Simulation summary

crystal & symmetry & system & theory & remark & result \\
\hline
SrPtAl & P-62m & - & HSE12s & without LO-TO splitting & highest zone-center phonon frequency 312 cm⁻¹ \\
hexagonal ordered Ge0.25Si0.75 & P-6m2 & -3% biaxial strain in the (0001) plane & GGA-PBEsol & - & energy relative to the unstrained cell 26.31 meV/atom; mean in-plane stress, positive in tension -7.130 GPa \\
rhombohedral Cd5SSeTe3 & R3m & +1.6% uniaxial strain along [0001], other dimensions held & HSE & - & calculated smallest direct gap 0.910 eV; energy relative to the unstrained cell 1.901 meV/atom; uniaxial stress, positive in tension 1.183 GPa \\
Ta2Mo3N5 & P-6m2 & - & r²SCAN & - & formation energy -0.7 eV per atom \\
monoclinic Ag5Ba2LaSSe5 & Cm & -1% biaxial strain in the (010) plane & r²SCAN50 & - & calculated smallest direct gap 4.684 eV \\
monoclinic Mg2O8Zr3 & C2/m & - & DFT-LDA & - & formation energy -3.3 eV per atom \\
rhombohedral Cl6InLi2Na & R3 & -2.4% biaxial strain in the (10-10) plane & evGW@r²SCAN & - & calculated band gap 7.3 eV \\
cubic Zn7Zr & Fm-3m & - & PET-MAD-S 1.6 (machine-learned potential) & - & volume 16 Å³ per atom \\
NbZrMo4 & F-43m & - & HSE & - & lowest optical phonon at the zone centre (negative if imaginary) 170.5 cm⁻¹ \\
rhombohedral CdHg3STe3 & R3m & - & PBEsol+U+SOC & without LO-TO splitting & highest zone-center phonon frequency 243 cm⁻¹ \\
tetragonal AlGa2LaMg & I-4m2 & - & r²SCAN & - & resistivity times mean free path, ρλ (along c) 12.27 10⁻¹⁶ Ω m² \\
rhombohedral SbSn & R3m & on the lattice of BiSb & r²SCAN & without LO-TO splitting & highest zone-center phonon frequency 118 cm⁻¹ \\
Na2YBiTe4 & P2/m & +2% biaxial strain in the (100) plane, other dimensions held & r²SCAN & - & lowest optical phonon at the zone centre (negative if imaginary) 38.58 cm⁻¹; mean electronic relative permittivity 8.465; long-wavelength refractive index (mean over directions) 2.909 \\
tetragonal ordered Mg0.5Hg0.5Te & I-42d & - & PBEsol+D3(BJ) & without LO-TO splitting & highest zone-center phonon frequency 282 cm⁻¹ \\
Cs2TeCl4I2 & I4/mmm & - & r²SCAN & - & static dielectric constant 9 \\
Ba2BiSbO6 & R-3 & - & SevenNet-0 (machine-learned potential) & - & lowest optical phonon at the zone centre (negative if imaginary) 36.08 cm⁻¹ \\